CeRu2As2 (I4/mmm), on the lattice of CeRu2P2 by r2SCAN -> N(E) within ~0.2 eV of E_F 0.789 states/eV per atom
YSiTe3 (P-31m) by AK13 -> hole effective mass m_h* harmonically averaged over directions 0.458 m₀
BiTe (F-43m) by r2SCAN -> calculated density 6.026 g/cm³, average nearest-neighbour interatomic distance 3.111 angstrom, a 7.186 angstrom, shortest distance between bismuth and a neighbouring atom 3.111 angstrom; vs measured: BiTe (tsumoite, hexagonal, P-3m1): density 8.16 g/cm³
N2O (dinitrogen monoxide) (Pnma), at 8 GPa by DD-RSH-CAM -> calculated VBM–CBM gap 9.85 eV
Pd5SnTe2 (I4/mmm), +2% biaxial strain in the (001) plane by r2SCAN+D3(BJ) -> mean atomic volume 20.0 Å³ per atom
Mg2LiAlSe4 (I-42m) by MACE-MPA-0+D3(BJ) (machine-learned potential) -> bulk modulus B_0 47 GPa
CdZnSeTe (R3m) by r2SCAN (remark: without LO-TO splitting) -> top zone-centre optical mode 182 cm-1
wolframite indium tantalate (P2/c), -2% biaxial strain in the (010) plane by HSE06 -> calculated lowest direct bandgap 5.572 eV, 50th-percentile optical transition energy 9.952 eV
Sc2SSe2 (R3m) by r2SCAN+D3(BJ) -> hole effective mass m_h* harmonically averaged over directions 0.857 m₀, polycrystalline shear modulus in the Voigt-Reuss-Hill approximation 23.86 GPa, Young's modulus E in the Hill approximation 59.48 GPa, elastic stiffness coefficient c11 114.2 GPa, elastic stiffness coefficient c12 29.45 GPa
Cs2NaLi2Br5 (P1), -3% uniaxial strain along [100] by PBEsol -> a 4.327 angstrom, unit-cell parameter b 8.156 angstrom, c 10.11 angstrom, calculated density 3.621 g/cm³, average nearest-neighbour interatomic distance 2.817 angstrom, shortest Cs nearest-neighbour distance 3.495 angstrom
Au2GaTe3 (Cc) by r2SCAN -> N(E) within ~0.4 eV of E_F 0.378 states/eV per atom
W2CrMn (Fm-3m) by AM05 -> elastic stiffness coefficient c44 124.0 GPa, ν (Hill average) 0.317, polycrystalline longitudinal sound velocity 5.703 km/s, transverse elastic wave velocity in the polycrystal 2.952 km/s, Θ_D (elastic) 416.5 K